Ti4GeC3 (P63/mmc, no. 194), (10-10) face
functional: DFT-r2SCAN
γ_surf: 2.04 J/m2

Sc2AgSe (Cmcm, no. 63), (010) face
functional: DFT-r2SCAN
work function: 3.36 eV

Hf2TiN (Immm, no. 71), aluminum at an interstitial site
functional: DFT-r2SCAN
single-atom aluminum binding energy in the host: -3.41 eV
single-Al insertion potential: -1.14 V
change in cell volume induced by one extra aluminum atom: 18.8 Å³
change in total magnetization of the cell upon insertion of one Al atom: 0.00 Bohr magnetons

bixbyite indium sesquioxide
functional: r2SCAN+rVV10
ρ: 7.10 g/cm3
signed distance to the hull of all other phases (positive above): -530 meV per atom
atomisation energy per atom: 4.68 eV/atom
lab value: density 7.2 g/cm³, cohesive energy 4.49 eV per atom

BaAu2Ga2 (Pnma, no. 62)
functional: DFT-r2SCAN
mean atomic volume: 23.0 A^3/atom

Cu2NiTeO6 (Ibca, no. 73)
functional: r2SCAN+U
modulus of rigidity: 63 GPa
Young's modulus (Y): 168 GPa

Ni2V4O9 (P-1, no. 2)
functional: r2SCAN+U
ρ: 5.18 g/cm3
signed distance to the hull of all other phases (positive above): 21 meV per atom

WPd4 (R-3m, no. 166)
functional: DFT-r2SCAN
net magnetization: 0.00 μ_B/atom